First-principles data

| Formula | System | Theory | Remark | Nearest-neighbour distance dNN of Ar (neighbour: Zr), charge +4 [Å] |
|---|---|---|---|---|
| monoclinic O2Zr | Ar at an interstitial site | HSE06 | this charge state isn't settled | 2.56 |